DFT results

| Compound | System | Theory | Remark | Result |
|---|---|---|---|---|
| ZB GaN containing 4.17% beryllium and 4.17% tin (cation basis) | zero stress, one Ga44Be2Sn2N48 special quasirandom structure (SQS) | DFT (LDA) | the same calculation in HSE06 missed its lab check | computed bandgap (counting any defect levels) 1.67 eV |
| antipolar orthorhombic (Pbca) HfO2 doped with 6.25 cat.% Sr, charge-compensated by oxygen vacancies on 3.12% of the O sites | epitaxial constraint: polar phase (001), biaxial strain -2%, orientation of lowest energy for this phase, 1 SQS, Hf30Sr2O62 | HSE06 on r2SCAN+rVV10 geometries | not checked against measurements | computed bandgap (counting any defect levels) 5.85 eV |
| SrHfO3 perovskite, 2 K_Sr + 1 V_O per 8 f.u. | unstressed, most stable arrangement identified, Pm space group | HSE06 on r2SCAN+rVV10 geometries | not checked against measurements | computed bandgap 4.20 eV |
| Pca2₁ HfO2 with Mg on 6.25% and Mo on 6.25% of the cation sites | zero stress, one Hf28Mg2Mo2O64 special quasirandom structure (SQS) | hybrid DFT (HSE06) | not checked against measurements | computed bandgap (counting any defect levels) 3.37 eV |
| Ba,Ta co-doped antipolar orthorhombic Pbca HfO2 with 6.25% Ba and 12.5% Ta on the cation sites | zero stress, one Hf26Ta4Ba2O64 special quasirandom structure (SQS) | HSE06 on r2SCAN+rVV10 geometries | not checked against measurements | computed bandgap (counting any defect levels) 4.40 eV |
| vacancy-compensated Ba-doped Pca2₁ Hf0.75Zr0.25O2, Ba on 3.12% of cation sites and vacancies on 1.56% of O sites | fully relaxed at zero stress, one Hf23Zr8BaO63 special quasirandom structure, uniform switching path that exchanges the polar and spacer layers | HSE06 on r2SCAN+rVV10 geometries | another path to the same state is lower | computed bandgap (at the transition state) 5.43 eV |
| layered hexagonal (held flat) GaN with Mg on 12.5% of the cation sites and Ge on 12.5% of the cation sites | stress-free, one quasi-random Ga36Mg6Ge6N48 cell | HSE06 on r2SCAN+rVV10 geometries | this method missed its lab check | computed bandgap (counting any defect levels) 2.37 eV |
| polar orthorhombic (Pca21) Hf0.5Zr0.5O2 with Sr on 3.12% of the cation sites and compensating vacancies on 1.56% of the O sites | (111) film at +3% biaxial strain, one quasi-random Zr16Hf15SrO63 cell, uniform polarization reversal with the polar and spacer layers swapping roles | HSE06 on r2SCAN+rVV10 geometries | - | computed bandgap (at the transition state) 5.31 eV |